Simulation summary

## TiMo5Ge2 in P-4m2
MACE-MPA-0 (machine-learned potential) results
bulk modulus B: 246 GPa

## Cd2I6Mn in P-31m
optPBE-vdW results
heat of formation: -0.85 eV atom⁻¹

## Pd3FeCu2 in P4/mmm
r²SCAN results
magnetization M: 0.66 μB per atom

## Br6K2LaRb in R3, (0001) in-plane biaxial strain of -1%
GGA-PBEsol results
static relative permittivity: 5.6

## InAlTe3 in P21/m
HSE06+D3 results
calculated E_g^dir: 1.295 eV

## Al4As5B in R3m
GFN1-xTB (tight binding) results
elastic tensor component C44: 21.74 GPa
Voigt-Reuss-Hill Poisson ratio ν_VRH: 0.346
Vickers hardness (empirical model): 4.119 GPa
polycrystalline P-wave velocity: 5.316 km/s
transverse elastic wave velocity in the polycrystal: 2.579 km/s
elastic Debye temperature θ_D: 318.0 K

## Mg2HfTiO6 in R3, -0.75% uniaxial strain along [0001]
GGA-PBEsol results
remark: without LO-TO splitting
highest optical phonon frequency at Γ: 762 cm^-1

## SrCaZnAs2 in Cmc21, -0.8% biaxial strain in the (100) plane
HSE results
a: 4.303 Å
unit-cell edge length b: 16.53 Å
c-axis length: 7.031 Å
calculated density: 4.553 g cm⁻³
mean nearest-neighbour (NN) spacing: 2.748 Å
minimum distance from As to its nearest neighbors: 2.545 Å

## RbNaMg2As2 in P4mm
GGA-PBEsol results
atomic volume: 26.3 A^3/atom

## fluorite-type PtSn2 in Fm-3m, under biaxial strain of +2.4% in the (110) plane, other dimensions fixed
PET-OMAD-S (machine-learned potential) results
remark: without LO-TO splitting
highest optical phonon frequency at Γ: 131 cm^-1

## Zn2ZrTi in P4mm
WC results
average DOS within approximately ±0.2 eV of the Fermi level: 0.822 states/eV per atom
average Fermi velocity: 2.883 10⁵ m/s

## IrPTe in P2_13
PET-OMat-S (machine-learned potential) results
VRH shear modulus G: 98.91 GPa
aggregate Young's modulus Y (VRH): 245.4 GPa
elastic tensor component C11: 321.4 GPa
elastic tensor component C12: 75.59 GPa
elastic tensor component C44: 85.51 GPa
Voigt-Reuss-Hill Poisson ratio ν_VRH: 0.240